Computed values

Within r2SCAN, Hf2Nb2Ge3 in C2/m is found to have an average Ge-site bond length (6 nearest neighbors) of 2.696 Å. Within r²SCAN+D3(BJ), Ge5S4Se6 in C2/m is found to have an average Ge-site bond length (6 nearest neighbors) of 2.493 Å. Within PBEsol, Ge4S3Te in C2/c is found to have an average Ge-site bond length (6 nearest neighbors) of 2.780 Å. Cd4GeSiO8 in P2/m was studied in HSE06, where its average Ge-site bond length (6 nearest neighbors) equals 1.926 Å.